DFT results

TiAl7 in P4/mmm | r2SCAN | volume 15.8 Å³ per atom
Pb₂RbCs₃Si₂ in I-4c2, #120 | r2SCAN | energy of formation -0.25 eV per atom
AlNb₉Ti₃Sb₃ in R3, #146 | r2SCAN+rVV10 | volume 17.9 Å³ per atom
Ba₂HgB₂O₆ in Pbca, #61, (001)-oriented surface | r2SCAN | ionization potential 4.92 eV
AgUS3 in R-3 | HSE06 | computed least direct gap 2.01 eV | computed band gap with spin-orbit coupling 1.69 eV
CoBe₃S₄ in Pmn2₁, #31 | r2SCAN | largest atomic moment 2.34 μB | magnetisation 0.00 T | lead of parallel spins over the best other order -14 meV per magnetic atom
Y₂KCCl₂ in P6₃/mmc, #194 | r2SCAN | spin polarisation of the current, negative for the minority spin 0.00 % | lowest plasma frequency of any direction 0.80 eV | highest plasma frequency of any direction 3.45 eV | resistivity times mean free path 30.6 10⁻¹⁶ Ω m² | resistivity times mean free path, along the best axis 21.2 10⁻¹⁶ Ω m² | resistivity times mean free path, along the worst axis 286.0 10⁻¹⁶ Ω m²
ZnBeSi₂P₄ in I-4, #82 | r2SCAN | energy of formation -0.42 eV per atom
GeS in P63mc | HSEsol | energy of formation -0.18 eV per atom [expt.: GeS (Pnma): formation enthalpy = -69 kJ/mol, or -0.358 eV/atom (298 K)]
Tm5Pb3Ge in C2/m | r2SCAN | density 10.54 g/cm³ | energy above competing phases 8 meV/atom | states at Fermi level 0.34 per eV per atom
ordered SnSe₀.₂S₀.₈ in Ama2, #40, temperature: 300 | Boltzmann equation in PET-MAD, on a structure that the potential relaxed and DFT didn't | share of the lattice thermal conductivity that is tunnelling between modes at 300 K by the Boltzmann equation in a learned potential 17.88 % | share of the heat-carrying phonons' scattering that is by four-phonon collisions at 300 K by the Boltzmann equation in a learned potential 7.1 % | free path beyond which half of the heat is carried at 300 K by the Boltzmann equation in a learned potential 18.7 nm | lattice thermal conductivity along a at 300 K by the Boltzmann equation in a learned potential 2.24 W/(m K) | lattice thermal conductivity along b at 300 K by the Boltzmann equation in a learned potential 0.64 W/(m K) | lattice thermal conductivity along c at 300 K by the Boltzmann equation in a learned potential 1.78 W/(m K)
Y2S3 in C2/m, (10-1) surface | r2SCAN | surface energy 0.45 J/m²